Computed values

ZnNiF6 (space group R-3) | r2SCAN's harmonic phonons, and in part a learned potential's expansion of a structure that it relaxed and DFT didn't | zero-point renormalization of the band gap (r2SCAN phonons) -459 meV | Eg(300 K) − Eg(static) with r2SCAN phonons -616 meV | band gap temperature coefficient near 300 K (r2SCAN phonons) -0.947 meV/K